Calculated properties

Q: What does hybrid DFT (HSE06) give for interstitial Cl in amorphous In-Zn oxide (In:Zn = 2:1) (Fermi level at the conduction band minimum, against ½Cl2) (remark: a learned potential made the glass; not checked against measurements)?
A: The standard deviation over sites of the formation energy (charge -1) is 0.35 eV.